DFT results

Formula	Case	Functional	Remark	Ordinary low-field Hall coefficient R_H at 295 K (negative for electrons) [×10⁻¹⁰ m³/C]
filled β-Mn-type Mo3Ni2N	r2SCAN structure	HSE06 + Boltzmann transport with a constant mean free path	the same calculation in r2SCAN missed its lab check; may not be converged	4.25